## WNbS3Se, sheet, uniaxial strain of -0.75% in the sheet plane, transverse to the shortest primitive vector
r2SCAN results
DOS within ~0.2 eV of E_F: 0.477 states/eV per atom